Calculated properties

Calculations on Ba2MgGa2P4 (C2/m) (at 300 K) with r2SCAN yield a lattice thermal conductivity κ_L in the a direction of 1.3 W/m-K, a phonon thermal conductivity along b of 2.6 W/m-K and a c-axis phonon thermal conductivity k_ph of 1.4 W/m-K. Calculations on Ba2Mg3F10 (C2/m) (at 300 K) with r2SCAN yield a lattice thermal conductivity of 1.7 W/m-K, an isotopically pure lattice thermal conductivity of 1.7 W/m-K, a κ_L at 100 nm grain size of 1.5 W/m-K, a thermal diffusivity due to phonons of 0.62 mm²/s, a ρc_v of 2.67 MJ/(m³ K) and a C_v-weighted anharmonic phonon linewidth as % of frequency of 4.2. Calculations on BaEu2PtO5 (P-4b2) (at 300 K) with r2SCAN yield a lattice thermal conductivity of 2.1 W/m-K, an isotopically pure lattice thermal conductivity of 2.1 W/m-K, a κ_L at 100 nm grain size of 1.9 W/m-K, a thermal diffusivity due to phonons of 0.88 mm²/s, a ρc_v of 2.43 MJ/(m³ K) and a C_v-weighted anharmonic phonon linewidth as % of frequency of 3.8. With r2SCAN+rVV10, we obtain for InAlAs2 (R3m) (at 300 K) a lattice thermal conductivity κ_L in the a direction of 27 W/m-K, a phonon thermal conductivity along b of 27 W/m-K and a c-axis phonon thermal conductivity k_ph of 20 W/m-K. Calculations on Ca₂HfTiO₆ (#14) (at 300 K) with r2SCAN yield a lattice thermal conductivity κ_L in the a direction of 4.2 W/m-K, a phonon thermal conductivity along b of 3.9 W/m-K and a c-axis phonon thermal conductivity k_ph of 4.0 W/m-K. Calculations on β-TeI (at 300 K) with r2SCAN+rVV10 yield a lattice thermal conductivity κ_L in the a direction of 0.42 W/m-K, a phonon thermal conductivity along b of 1.9 W/m-K and a c-axis phonon thermal conductivity k_ph of 0.38 W/m-K. With r2SCAN, we obtain for Ba₂Cu₇(AsO₄)₆ (#2) (at 600 K) a lattice thermal conductivity of 1.3 W/m-K, an isotopically pure lattice thermal conductivity of 1.3 W/m-K, a κ_L at 100 nm grain size of 1.2 W/m-K, a thermal diffusivity due to phonons of 0.43 mm²/s, a ρc_v of 2.94 MJ/(m³ K) and a C_v-weighted anharmonic phonon linewidth as % of frequency of 6.5. With r2SCAN, we obtain for Ce₃CdAlS₇ (#173) (at 300 K) a lattice thermal conductivity κ_L in the a direction of 1.2 W/m-K, a phonon thermal conductivity along b of 1.2 W/m-K and a c-axis phonon thermal conductivity k_ph of 1.6 W/m-K. Calculations on Sm₂SnS₅ (#55) (at 600 K) with r2SCAN yield a lattice thermal conductivity κ_L in the a direction of 1.2 W/m-K, a phonon thermal conductivity along b of 1.7 W/m-K and a c-axis phonon thermal conductivity k_ph of 2.3 W/m-K. Calculations on Cs₃Ac₃ThSe₈ (#166) (at 300 K) with r2SCAN+rVV10 yield a lattice thermal conductivity κ_L in the a direction of 1.4 W/m-K, a phonon thermal conductivity along b of 1.4 W/m-K and a c-axis phonon thermal conductivity k_ph of 0.85 W/m-K. Calculations on Sm2MnTiO6 (P21/c) (at 600 K) with r2SCAN+U yield a lattice thermal conductivity κ_L in the a direction of 2.2 W/m-K, a phonon thermal conductivity along b of 2.1 W/m-K and a c-axis phonon thermal conductivity k_ph of 2.1 W/m-K. Calculations on Al4CON2 (I-42m) (at 600 K) with r2SCAN yield a lattice thermal conductivity κ_L in the a direction of 37 W/m-K, a phonon thermal conductivity along b of 37 W/m-K and a c-axis phonon thermal conductivity k_ph of 37 W/m-K. Calculations on K₃GeSe₃ (#12) (at 300 K) with r2SCAN+rVV10 yield a lattice thermal conductivity of 0.58 W/m-K, an isotopically pure lattice thermal conductivity of 0.59 W/m-K, a κ_L at 100 nm grain size of 0.53 W/m-K, a thermal diffusivity due to phonons of 0.45 mm²/s, a ρc_v of 1.29 MJ/(m³ K) and a C_v-weighted anharmonic phonon linewidth as % of frequency of 5.1. With r2SCAN+U, we obtain for MnCrSnO6 (P42nm) (at 600 K) a lattice thermal conductivity of 7.9 W/m-K, an isotopically pure lattice thermal conductivity of 8.0 W/m-K, a κ_L at 100 nm grain size of 5.9 W/m-K, a thermal diffusivity due to phonons of 2.2 mm²/s, a ρc_v of 3.68 MJ/(m³ K) and a C_v-weighted anharmonic phonon linewidth as % of frequency of 2.5. With r2SCAN+U, we obtain for CoU₂O₆ (#150) (at 600 K) a lattice thermal conductivity κ_L in the a direction of 2.5 W/m-K, a phonon thermal conductivity along b of 2.5 W/m-K and a c-axis phonon thermal conductivity k_ph of 3.3 W/m-K. With r2SCAN+U, we obtain for Mg2FeAsO6 (R3) (at 600 K) a lattice thermal conductivity of 5.7 W/m-K, an isotopically pure lattice thermal conductivity of 5.7 W/m-K, a κ_L at 100 nm grain size of 4.4 W/m-K, a thermal diffusivity due to phonons of 1.5 mm²/s, a ρc_v of 3.87 MJ/(m³ K) and a C_v-weighted anharmonic phonon linewidth as % of frequency of 3.0.